formula & system & functional & remark & result \\
\hline
an isolated pair of neutral Pd and Pt atoms & lowest electronic state found, relative to the separate atoms & scalar-relativistic LDA & not checked against measurements & interatomic potential at 0.9 Å 427.5 eV; interatomic potential at 1 Å 260.6 eV \\
H–Ar pair (neutral atoms, isolated) & zero of energy at infinitely separated atoms, lowest electronic state obtained & scalar-relativistic PBE0 & not checked against measurements & interatomic potential at 2 Å 0.389 eV; interatomic potential at 2.2 Å 0.217 eV; interatomic potential at 2.4 Å 0.118 eV; interatomic potential at 2.6 Å 0.063 eV \\
an isolated pair of neutral F and Co atoms & lowest electronic state found, relative to the separate atoms & scalar-relativistic CCSD(T) & not checked against measurements & interatomic potential at 0.125 Å 11666.9 eV; interatomic potential at 0.15 Å 8421.2 eV; interatomic potential at 0.2 Å 4771.4 eV; interatomic potential at 0.25 Å 2963.8 eV; interatomic potential at 0.3 Å 1982.0 eV; interatomic potential at 0.35 Å 1385.0 eV \\
V–Ni pair (neutral atoms, isolated) & zero of energy at infinitely separated atoms, lowest electronic state obtained & scalar-relativistic CCSD(T) & not checked against measurements; less sure, as one determinant describes the pair poorly & interatomic potential at 1.6 Å 0.964 eV; interatomic potential at 1.8 Å -0.836 eV; interatomic potential at 2 Å -1.464 eV \\